First-principles data

Compound  Case  Functional  Remark  Total magnetic moment in charge state -1 [Bohr magnetons]
baddeleyite-type hafnium oxide  F–Sr complex (Fᵢ–Sr_Hf)  HSE06  Sr_Hf–F_i(-1) can rearrange into a lower defect; the host may rearrange around Sr_Hf–F_i(-1); Sr_Hf–F_i can rearrange into a lower defect  0